formula; space group; case; functional; result
CaZrIr; P4/nmm; -; GGA-PBEsol; "resistivity times mean free path, ρλ (in the basal plane) 10.08 10⁻¹⁶ Ω m²; resistivity times mean free path, ρλ (along c) 37.20 10⁻¹⁶ Ω m²; Poisson's ratio (Hill average) 0.385; longitudinal speed of sound in a polycrystal 3.669 km/s; transverse speed of sound in a polycrystal 1.588 km/s; elastic Debye temperature 185.0 K"
Ba2SrAg; P4mm; -; r²SCAN; "resistivity times mean free path, ρλ (in the basal plane) 26.38 10⁻¹⁶ Ω m²; resistivity times mean free path, ρλ (along c) 26.58 10⁻¹⁶ Ω m²"
Cd2YSnN; P4/mmm; -; GGA-PBEsol; "resistivity times mean free path, ρλ (in the basal plane) 22.66 10⁻¹⁶ Ω m²; resistivity times mean free path, ρλ (along c) 29.31 10⁻¹⁶ Ω m²; Poisson's ratio (Hill average) 0.296; longitudinal speed of sound in a polycrystal 4.351 km/s; transverse speed of sound in a polycrystal 2.341 km/s; elastic Debye temperature 287.6 K"
ScZn2Al; P4/mmm; fixed ScZn2Ga cell; r²SCAN; "resistivity times mean free path, ρλ (in the basal plane) 9.304 10⁻¹⁶ Ω m²; resistivity times mean free path, ρλ (along c) 8.358 10⁻¹⁶ Ω m²"
WRuIr2; P4/mmm; -; r²SCAN; "resistivity times mean free path, ρλ (in the basal plane) 11.67 10⁻¹⁶ Ω m²; resistivity times mean free path, ρλ (along c) 9.893 10⁻¹⁶ Ω m²"
Sc2AgGa; P4/mmm; -; GGA-PBEsol; "resistivity times mean free path, ρλ (in the basal plane) 11.30 10⁻¹⁶ Ω m²; resistivity times mean free path, ρλ (along c) 11.83 10⁻¹⁶ Ω m²; Poisson's ratio (Hill average) 0.314; longitudinal speed of sound in a polycrystal 4.907 km/s; transverse speed of sound in a polycrystal 2.557 km/s; elastic Debye temperature 319.9 K"
LaCdGa2Al; I-4m2; -; GGA-PBEsol; "resistivity times mean free path, ρλ (in the basal plane) 20.59 10⁻¹⁶ Ω m²; resistivity times mean free path, ρλ (along c) 13.71 10⁻¹⁶ Ω m²; Poisson's ratio (Hill average) 0.271; longitudinal speed of sound in a polycrystal 4.427 km/s; transverse speed of sound in a polycrystal 2.479 km/s; elastic Debye temperature 299.0 K"
Cu2InN; R-3m; -; GGA-PBEsol; "resistivity times mean free path, ρλ (in the basal plane) 6.914 10⁻¹⁶ Ω m²; Poisson's ratio (Hill average) 0.378; longitudinal speed of sound in a polycrystal 4.212 km/s; transverse speed of sound in a polycrystal 1.866 km/s; elastic Debye temperature 265.0 K"
BaZnAl3; I4mm; -; GGA-PBEsol; "resistivity times mean free path, ρλ (in the basal plane) 15.96 10⁻¹⁶ Ω m²; resistivity times mean free path, ρλ (along c) 22.60 10⁻¹⁶ Ω m²; Poisson's ratio (Hill average) 0.209; longitudinal speed of sound in a polycrystal 5.118 km/s; transverse speed of sound in a polycrystal 3.103 km/s; elastic Debye temperature 364.4 K"
MgHfZn; P4/nmm; -; GGA-PBEsol; "resistivity times mean free path, ρλ (in the basal plane) 11.69 10⁻¹⁶ Ω m²; resistivity times mean free path, ρλ (along c) 18.04 10⁻¹⁶ Ω m²; Poisson's ratio (Hill average) 0.267; longitudinal speed of sound in a polycrystal 3.959 km/s; transverse speed of sound in a polycrystal 2.232 km/s; elastic Debye temperature 277.9 K"
TaIrGe; P-6m2; on the lattice of HfIrGe; GGA-PBEsol; "resistivity times mean free path, ρλ (in the basal plane) 29.85 10⁻¹⁶ Ω m²; resistivity times mean free path, ρλ (along c) 27.96 10⁻¹⁶ Ω m²"
Ta2WAl3; R-3m; -; GGA-PBEsol; "resistivity times mean free path, ρλ (in the basal plane) 13.41 10⁻¹⁶ Ω m²; resistivity times mean free path, ρλ (along c) 13.00 10⁻¹⁶ Ω m²; Poisson's ratio (Hill average) 0.258; longitudinal speed of sound in a polycrystal 5.515 km/s; transverse speed of sound in a polycrystal 3.148 km/s; elastic Debye temperature 414.7 K"